First-principles data

compound, case, theory, remark, "log10 of the net turnover frequency in s⁻¹ at 150 °C, neglecting competing reactions", "log10 of the net turnover frequency in s⁻¹ at 250 °C, neglecting competing reactions", "log10 of the net turnover frequency in s⁻¹ at 350 °C, neglecting competing reactions"
bare TiN(100), "reaction Ru(EtCp)(NC4H4) → C11H12NRu* + H* (by C-H scission, on the surface's metal atoms; Ru(EtCp)(NC4H4) = (ethylcyclopentadienyl)(pyrrolyl)ruthenium) at a full inhibitor layer of aniline (bound by aniline → C6H6N* + ½ H2; 4.5 per nm²), 1.78 nm² cell, gas at 10 Pa", transition-state theory on optB88-vdW//r2SCAN+rVV10, "not checked against measurements; from a constrained structure, not a true saddle; its electronic state is in doubt; the final products' energy is unknown; the inhibitors move aside, over an unknown barrier; with estimated vibrations", -48.1, -39.1, -33.0